DFT results

| formula | symmetry | method | formation energy [eV per atom] |
|---|---|---|---|
| Mg3 N6 Ta1 Zr2 | C2/m, #12 | r2SCAN meta-GGA | -1.5 |
| Hf4InN | P2/m | r2SCAN meta-GGA | -0.7 |
| Hg3 Ir1 K2 O6 | C2/m, #12 | r2SCAN meta-GGA | -0.8 |
| Fr2 S4 U1 | I4/mmm, #139 | r2SCAN+rVV10 | -1.5 |
| C20H28CoNa2O26 | P-1, triclinic | r2SCAN+U+rVV10 | -0.9 |
| La2 Mn1 Ni9 | P4/mmm, #123 | r2SCAN meta-GGA | 0.0 |
| Fe13Ti7O30 | P1 | r2SCAN+U | -2.3 |
| Co6 Mn5 Mo1 | Immm, #71 | r2SCAN meta-GGA | -0.1 |
| Hf1 Rh3 Y2 | P-3m1, #164 | r2SCAN meta-GGA | -0.9 |
| Co2 La2 Zn15 | R-3m, #166 | r2SCAN meta-GGA | -0.2 |
| Co1 Ir1 | C2/m, #12 | r2SCAN meta-GGA | 0.1 |
| As1 N1 Ni1 Pu1 | P4/nmm, #129 | r2SCAN meta-GGA | -1.0 |
| TiRhPt6 | P4/mmm | r2SCAN meta-GGA | -0.5 |
| Ga1 In1 Mg1 Y1 | Pmmm, #47 | r2SCAN meta-GGA | -0.5 |
| Nb4PtC2 | Cmcm | r2SCAN meta-GGA | -0.6 |
| As3 K2 Mn3 O12 | C2/c, #15 | r2SCAN+U | -1.9 |
| Co4 In1 O8 | C2/m, #12 | r2SCAN+U | -1.2 |
| Au1 In1 Mg3 | Pm-3m, #221 | r2SCAN meta-GGA | -0.3 |
| Ca1 Ru2 Si2 | I4/mmm, #139 | r2SCAN meta-GGA | -0.8 |
| Zr4SiSb7 | Pm | r2SCAN meta-GGA | -0.6 |
| Co3 Dy2 Ga9 | Cmcm, #63 | r2SCAN meta-GGA | -0.5 |
| Ga3 Nb2 | Fdd2, #43 | r2SCAN meta-GGA | -0.4 |
| Hf1 Pt6 Sc5 | Immm, #71 | r2SCAN meta-GGA | -1.3 |
| Ag1 Cs2 F8 | C2/m, #12 | r2SCAN meta-GGA | -1.6 |
| Br6 Co1 Hg2 | C2/c, #15 | r2SCAN+U+rVV10 | -0.5 |
| Ba4 Cu5 Fe1 O14 Y2 | Cmmm, #65 | r2SCAN+U | -2.2 |
| Ge1 Ni2 Se3 | Cc, #9 | r2SCAN meta-GGA | -0.2 |
| Cu2 Pd8 Pt1 | C2/m, #12 | r2SCAN meta-GGA | -0.1 |
| Ba1 O6 Os1 Pb1 | P312, #149 | r2SCAN meta-GGA | -1.6 |
| Ag2 Co1 S6 Ti2 | C2/m, #12 | r2SCAN meta-GGA | -0.9 |
| Ni2 Si3 Zr3 | Cmcm, #63 | r2SCAN meta-GGA | -1.0 |
| O8 Sr3 Ti2 V1 | P-3m1, #164 | r2SCAN+U | -3.1 |